According to r2SCAN meta-GGA, the recoil ejection of O from the surface of pristine Ge(100) in the p(2×2) buckled-dimer reconstruction after an uptake of 3.1 O atoms nm⁻² (O bonded to 2 Ge atoms of the slab and 0.13 Å lower than the highest atom, initial velocity along the outward normal, 1.28 nm² supercell, T = 0 K) has a mean length of its O-Ge bonds to the surface (before the kick) of 1.81 Å and a Bader charge of the kicked O (before the kick) of -1.22 e.